Computed values

formula  symmetry  method  result
HfLi2Cl6  P-31m  HSE06+D3  mean atomic volume 23.1 Å³ per atom
Ni8PtPd  P4/m  r²SCAN  mass per unit volume 11.08 g/cm³; nearest-neighbor distance averaged over all atoms 2.473 Å; lattice parameter a 5.676 Å; cell parameter along the c axis 3.586 Å; avg. distance from Pt to its 12 NNs 2.549 Å; avg. distance from Pd to its 12 NNs 2.554 Å